Calculated properties

When LiSbO2 (R-3m) is calculated with DFT-PBE, the lowest zone-centre optic mode frequency (negative when imaginary) is -206.6 cm-1. We ran DFT-PBEsol on AlInN2 (P4/mmm) and found that its lowest zone-centre optic mode frequency (negative when imaginary) is -109.9 cm-1. When NiCo4Si10 (C2/m) is calculated with PET-OMat-S (machine-learned potential), the lowest zone-centre optic mode frequency (negative when imaginary) is 119.7 cm-1. We ran MACE-MPA-0 (machine-learned potential) on AlTiIn2SbAs3 (Cm) and found that its lowest zone-centre optic mode frequency (negative when imaginary) is 36.30 cm-1. When InAl3 (Pm-3m) (ε_biax = +1.5% in the (111) plane) is calculated with DFT (LDA), the lowest zone-centre optic mode frequency (negative when imaginary) is 67.80 cm-1. We ran GFN1-xTB (tight binding) on W6Ta (Fmmm) and found that its lowest zone-centre optic mode frequency (negative when imaginary) is 46.75 cm-1. We ran SevenNet-0 (machine-learned potential) on AlGaIn2S6 (P-6m2) and found that its lowest zone-centre optic mode frequency (negative when imaginary) is -66.16 cm-1. When In2O2BrI (P4mm) is calculated with MACE-MPA-0+D3(BJ) (machine-learned potential), the lowest zone-centre optic mode frequency (negative when imaginary) is -43.85 cm-1. We ran PET-OMat-S (machine-learned potential) on Al2NiCo (Pmn21) and found that its lowest zone-centre optic mode frequency (negative when imaginary) is 65.65 cm-1. When AlBN2 (R3m) (ε_biax = -1% in the (0001) plane) is calculated with DFT-PBEsol, the lowest zone-centre optic mode frequency (negative when imaginary) is 300.1 cm-1. When C (carbon) (Fd-3m) ((001)-plane biaxial strain: +3%, cell clamped out of plane) is calculated with CHGNet 0.3.0+D3(BJ) (machine-learned potential), the lowest zone-centre optic mode frequency (negative when imaginary) is 989.7 cm-1. When TiBaTe2H2 (Pmm2) ((100)-plane biaxial strain: +2.25%, cell clamped out of plane) is calculated with DFT-PBE, the lowest zone-centre optic mode frequency (negative when imaginary) is 56.96 cm-1. We ran WC on Sn2CuPd (Pnnm) and found that its lowest zone-centre optic mode frequency (negative when imaginary) is 45.07 cm-1. We ran PET-MAD-S 1.6 (machine-learned potential) on In7N4P3 (R3m) and found that its lowest zone-centre optic mode frequency (negative when imaginary) is 31.00 cm-1. When MoW2Si6 (C222) ((100)-plane biaxial strain: +2.4%, cell clamped out of plane) is calculated with PET-OMat-S (machine-learned potential), the lowest zone-centre optic mode frequency (negative when imaginary) is 126.4 cm-1. We ran DFT-r2SCAN on ScGaAl2N4 (P4/mmm) and found that its lowest zone-centre optic mode frequency (negative when imaginary) is 147.7 cm-1.